Computed values

Compound; Symmetry; Functional; Average volume per atom [Å3/atom]
ordered In0.6Al0.2Ga0.2P0.6As0.4; Cm, no. 8; DFT (PBE); 25.2
HfTa2Nb3N6; Cm, no. 8; DFT (PBE); 11.0